Computed values

Crystal, Symmetry, Functional, Theoretical energy gap [eV]
MgRh₆Ni, "C2/m, No. 12", LDA, 0.0